ordered Hf₀.₅Ti₀.₅Pd [P4/mmm] by r2SCAN meta-GGA => permittivity at 633 nm (ε1) -9.0, permittivity at 633 nm (ε2) 14
Ba₂CaGa₃Pt₄ [P4̄m2] by r2SCAN meta-GGA => permittivity at 633 nm (ε1) -3.9, permittivity at 633 nm (ε2) 13
ScTa4Mn5 [P4/mmm] by r2SCAN meta-GGA => permittivity at 633 nm (ε1) 7.0, permittivity at 633 nm (ε2) 28
Ca₂PRh [Amm2] by r2SCAN meta-GGA => permittivity at 633 nm (ε1) 6.1, permittivity at 633 nm (ε2) 16
BiLa₂Ni₄Sb₃ [P4̄m2] by r2SCAN meta-GGA => permittivity at 633 nm (ε1) 1.9, permittivity at 633 nm (ε2) 16
Al₄CuGa [I4₁/amd] by r2SCAN meta-GGA => permittivity at 633 nm (ε1) 27, permittivity at 633 nm (ε2) 20
Mg3Ru [Pmmn] by r2SCAN meta-GGA => permittivity at 633 nm (ε1) -2.2, permittivity at 633 nm (ε2) 22
Mg3In4Sn4 [C2/m] by r2SCAN meta-GGA => permittivity at 633 nm (ε1) -26, permittivity at 633 nm (ε2) 17
Hf₄InPd₁₅ [P4/mmm] by r2SCAN meta-GGA => permittivity at 633 nm (ε1) 23, permittivity at 633 nm (ε2) 33
Ir₂RuSc₃ [P3̄m1] by r2SCAN meta-GGA => permittivity at 633 nm (ε1) -6.2, permittivity at 633 nm (ε2) 14
Al₂₀CeCr₂ [Fd3̄m] by r2SCAN meta-GGA => permittivity at 633 nm (ε1) -16, permittivity at 633 nm (ε2) 31
Ag₈Cu [Immm] by r2SCAN meta-GGA => permittivity at 633 nm (ε1) -16, permittivity at 633 nm (ε2) 1.5
MgMn₄Zr [F4̄3m] by r2SCAN meta-GGA => permittivity at 633 nm (ε1) -7.1, permittivity at 633 nm (ε2) 23
Al₂Cu₃Pt₄ [P3̄m1] by r2SCAN meta-GGA => permittivity at 633 nm (ε1) -9.1, permittivity at 633 nm (ε2) 15
HfTi5N5 [C2/m] by r2SCAN meta-GGA => permittivity at 633 nm (ε1) -10, permittivity at 633 nm (ε2) 18
VMo5 [Cmmm] by r2SCAN meta-GGA => permittivity at 633 nm (ε1) -0.63, permittivity at 633 nm (ε2) 29
AgTi₃ [Pm3̄n] by r2SCAN meta-GGA => permittivity at 633 nm (ε1) -13, permittivity at 633 nm (ε2) 20
MgNi₈Y₃ [R3m] by r2SCAN meta-GGA => permittivity at 633 nm (ε1) -6.6, permittivity at 633 nm (ε2) 20
HfTi2AlC [P4/mmm] by r2SCAN meta-GGA => permittivity at 633 nm (ε1) 16, permittivity at 633 nm (ε2) 19
Ba2Au3In6 [P-62m] by r2SCAN meta-GGA => permittivity at 633 nm (ε1) -4.5, permittivity at 633 nm (ε2) 17
As₃CaRh₆Si [P6̄m2] by r2SCAN meta-GGA => permittivity at 633 nm (ε1) 3.3, permittivity at 633 nm (ε2) 21
B₄Mn₂Nb [Immm] by r2SCAN meta-GGA => permittivity at 633 nm (ε1) 1.9, permittivity at 633 nm (ε2) 24
Al₂GaLa₂ [C2/m] by r2SCAN meta-GGA => permittivity at 633 nm (ε1) 2.6, permittivity at 633 nm (ε2) 20
La4Zn3Bi8 [I-42m] by r2SCAN+rVV10 => permittivity at 633 nm (ε1) 7.6, permittivity at 633 nm (ε2) 22
Nb₃Ta₂W₃ [Immm] by r2SCAN meta-GGA => permittivity at 633 nm (ε1) -2.5, permittivity at 633 nm (ε2) 22
Cu₂TiZn₃ [P4/mmm] by r2SCAN meta-GGA => permittivity at 633 nm (ε1) -5.8, permittivity at 633 nm (ε2) 14
Ta5Nb2 [I4/mmm] by r2SCAN meta-GGA => permittivity at 633 nm (ε1) -3.6, permittivity at 633 nm (ε2) 8.6
Rh₁₂Si₇Sr₂ [P6̄] by r2SCAN meta-GGA => permittivity at 633 nm (ε1) -1.6, permittivity at 633 nm (ε2) 22
ZrCoIrIn [F-43m] by r2SCAN meta-GGA => permittivity at 633 nm (ε1) 15, permittivity at 633 nm (ε2) 12
Ag₇BiMg₂Sn₂ [Cmmm] by r2SCAN meta-GGA => permittivity at 633 nm (ε1) -12, permittivity at 633 nm (ε2) 18
TaRuRhAl [F-43m] by r2SCAN meta-GGA => permittivity at 633 nm (ε1) 19, permittivity at 633 nm (ε2) 15
LaZn2Al2 [P4/nmm] by r2SCAN meta-GGA => permittivity at 633 nm (ε1) 1.0, permittivity at 633 nm (ε2) 27